Calculated properties

At the r2SCAN level, FeNi3As2 (space group P-1) shows a mean Bader basin volume (Fe) of 10.1 Å³, a mean Bader basin volume (Ni) of 11.1 Å³ and a mean Bader basin volume (As) of 15.9 Å³.